First-principles data

At the r²SCAN ΔSCF level, Ag at the Hf position in m-HfO<sub>2</sub> (charge -3, atom: Hf with 7 O at 1.93 to 2.33 Å, 3.9 Å from the defect) (remark: such values missed their lab check, which had only other elements; the frozen core may make Hf's shifts 10 to 20% too large) shows an E<sub>B</sub>(Hf 4f) − E<sub>B</sub>(Hf 4f, perfect crystal) of -0.92 eV, an initial-state term of ΔE<sub>B</sub>(Hf 4f) (defective minus perfect crystal) of -0.85 eV and a final-state relaxation contribution to the Hf 4f BE shift from the perfect-lattice value of -0.07 eV.